We ran DFT-r2SCAN on Zr2Pd2Al (C2/c) and found that its formation energy is -0.70 eV/atom.